First-principles data

Calculations on Ag3Al6Cu (P-3m1) with PBEsol yield a mean density of states in a window of roughly ±0.2 eV centred on EF of 0.252 states/eV per atom.
With r²SCAN+SOC, we obtain for NbPd2Ti (P4/mmm) a mean density of states in a window of roughly ±0.2 eV centred on EF of 1.001 states/eV per atom and an average Fermi velocity of 4.187 10⁵ m/s.
With r2SCAN, we obtain for MgCuO2 (P4/mmm) a mean density of states in a window of roughly ±0.2 eV centred on EF of 0.172 states/eV per atom and an average Fermi velocity of 6.614 10⁵ m/s.
Calculations on B2FeMn2 (Cmmm) with optB88-vdW yield a mean density of states in a window of roughly ±0.2 eV centred on EF of 0.736 states/eV per atom, a spin polarisation in the vicinity of the Fermi level of 29.03 % and a max. atomic spin moment ms of 2.268 μ_B.